Calculated properties

Crystal, Case, Functional, Result
aqueous [In(C2H2O2S)(H2O)4]⁺ ion, "distorted octahedral, singlet, ligand bound by 1 carboxyl O and 1 thiol S; ligand, in any protonation state: thioglycolate", B3LYP-D4/C-PCM with no outer waters, d(O–H) of the most positively charged hydrogen 0.973 Å; E_ZPE 367.7 kJ/mol; coordination number of In 6
uncharged aqueous species [Ru(C2O4)(OH)(H2O)3], "octahedral, doublet, ligand bound by 2 carboxyl O; ligand, in any protonation state: oxalate", B3LYP-D4/C-PCM with no outer waters, d(O–H) of the most positively charged hydrogen 0.973 Å; E_ZPE 305.5 kJ/mol; coordination number of Ru 6